DFT results

Ga2 Mo1 Ru1 Si2 in F222 / r²SCAN / elastic shear modulus: 113 GPa / elastic modulus (E): 284 GPa